A Zn atom (bonded to 4 O; 3.01 Å from the defect) at interstitial H (charge -1; as H on metal; nearest metals Zn at 1.7 Å, In at 1.9 Å, In at 2.8 Å, Zn at 3.0 Å and Zn at 3.2 Å) in amorphous phase of In-Ga-Zn-O with 3:1:2 cation stoichiometry was studied in HSE06 on r2SCAN geometries (remark: such values missed their lab check; a learned potential made the glass; usually not the lowest form at this charge; includes a lasting rearrangement of the glass), where its C_Q(⁶⁷Zn) equals -14.5 MHz. GaPd2 (Pnma, No. 62) (r2SCAN-optimized geometry with lattice parameters b < a < c) was studied in HSE06, where its ρ₀λ product along a (constant mean free path approximation) equals 21.3 ×10⁻¹⁶ Ω m², its ρ₀λ product along b (constant mean free path approximation) equals 11.3 ×10⁻¹⁶ Ω m², its resistivity–mean free path product for transport along c, constant-λ approximation equals 10.7 ×10⁻¹⁶ Ω m² and its ρ·λ (constant-MFP model, with ρ taken as 3/Tr σ) equals 13.1 ×10⁻¹⁶ Ω m².